SiO₂/Si(001) interface (model 3), Si dangling bond (backed by three Si, a centre of the Pb family) with B in place of the Si near the interface, d_int = 0.9 Å (in Si, from interface #1) by HISS (remark: one site in one model; the same calculation in HSE06 missed its lab check) -> transition level above valence band of Si (0/-1) 1.36 eV